Calculated properties

When a parallel bilayer of Bi2Te3 midway between AbCaB CaBcA and AbCaB AbCaB stacking (sites lettered from the bottom, anions in capitals) is calculated with LDA (remark: not checked against measurements), the energy relative to AbCaB CaBcA stacking is 85.79 meV per unit cell and the interlayer spacing d (between the facing atomic planes) is 2.921 Å.